Fe2Zr3Si4 (010) surface [C2/m, #12], film 3.9 angstroms in thickness
functional: LDA
D(E) averaged from about 0.2 eV below to about 0.2 eV above E_F: 0.755 states/eV per atom

MgScPd4Ga2 (10-10) surface [R-3m, #166], film 6.4 angstroms in thickness
functional: HSE06
workfunction: 3.8 eV

Zr2PdH2 (100) surface [I4/mmm, #139], film 9.5 angstroms in thickness
functional: r²SCAN
height difference between the highest and lowest nuclei in the film: 8.261 angstrom
minimum interatomic distance: 1.976 angstrom

RbAgHgSe2 (010) surface [C2/m, #12], film 8.8 angstroms in thickness
functional: HSE06
calculated E_gap: 2.0 eV